DFT results

Measurements on GaP0.5As0.5 (alloy, F-43m) find a smallest direct gap of 2.04 eV (polycrystal, 1e+17 carriers per cm³, 300 K, electroreflectance). According to B3LYP, CuPt-ordered Ga$_2$PAs has a calculated minimum direct band gap of 2.151 eV. At the rev-vdW-DF2 level, Ga$_2$NCl [#187] shows a volume per atom of 20.4 A^3/atom.